Simulation summary

GGA-PBEsol gives In2MnZr2S6 (C2/m) a volume of 22.5 Å³/atom.

WC gives Sc5SnTe4 (I4/m) (remark: doubtful: it includes the strain energy of another functional's geometry) a formation energy of -1.10 eV/atom.